Simulation summary

B3LYP-D4/C-PCM with no outer waters gives [Sr(C3H3O4)(H2O)6]⁺(aq) (dodecahedral, singlet, ligand bound by 2 carboxyl O, protonated at carboxyl O; ligand, in any protonation state: malonate) a min. Sr–O bond length (ligand carboxyl O) of 2.656 angstrom, a longest bonded Sr–O(carboxy) distance of 2.679 angstrom, a shortest Sr–OH2 bond length of 2.587 angstrom and a longest Sr–O(aqua) distance of 2.623 angstrom.